Simulation summary

* FeCrF5 [P-1, triclinic]: HSE06 hybrid DFT calculated smallest direct gap 3.46 eV
* In(SeO4)F [C2/m]: r2SCAN meta-GGA calculated smallest direct gap 3.35 eV
* La3Nb2N5Se2 [I4/mmm]: HSE06 hybrid DFT calculated smallest direct gap 0.47 eV, calculated E_g (with SOC) 0.33 eV, calculated direct gap E_g,dir with spin-orbit coupling included 0.33 eV
* AgNi3(HPO4)2(PO4) [C2/c, monoclinic]: HSE06 hybrid DFT calculated smallest direct gap 4.76 eV
* C30H18CuN2O8Re2S10 [P-1, triclinic]: r²SCAN+rVV10 calculated smallest direct gap 0.23 eV, calculated E_g (with SOC) 0.09 eV
* Ac2SnBr8 [C2/m, monoclinic]: HSE06 hybrid DFT calculated smallest direct gap 3.62 eV, calculated E_g (with SOC) 3.30 eV, calculated direct gap E_g,dir with spin-orbit coupling included 3.53 eV
* C28H22Cl4O4 [P-1, triclinic]: HSE06 hybrid DFT calculated smallest direct gap 1.31 eV, calculated E_g (with SOC) 1.24 eV
* RbClO4 [Pnma, orthorhombic]: r2SCAN meta-GGA calculated smallest direct gap 6.67 eV
* Sr5Cr3O12Cl [P63, hexagonal]: HSE06 hybrid DFT calculated smallest direct gap 2.30 eV
* Gd2TeS2 [P-3m1, trigonal]: HSE06 hybrid DFT calculated smallest direct gap 2.57 eV, calculated E_g (with SOC) 2.33 eV
* CuInHfSe4 [Imma]: HSE06 hybrid DFT calculated smallest direct gap 0.89 eV, calculated E_g (with SOC) 0.78 eV, calculated direct gap E_g,dir with spin-orbit coupling included 0.78 eV
* RaSrPdF6 [Aea2, orthorhombic]: HSE06 hybrid DFT calculated smallest direct gap 4.06 eV, calculated E_g (with SOC) 3.99 eV, calculated direct gap E_g,dir with spin-orbit coupling included 4.01 eV
* ZrMo2O8 [P-31c, trigonal]: HSE06 hybrid DFT calculated smallest direct gap 4.58 eV, calculated E_g (with SOC) 4.45 eV
* C20H12ClFO2S [P-1, triclinic]: HSE06 hybrid DFT calculated smallest direct gap 3.31 eV, calculated E_g (with SOC) 3.21 eV
* BaSrMnS3 [Cmcm, orthorhombic]: HSE06 hybrid DFT calculated smallest direct gap 2.77 eV
* C5H6BrClN4 [C2/c, monoclinic]: r²SCAN+rVV10 calculated smallest direct gap 3.51 eV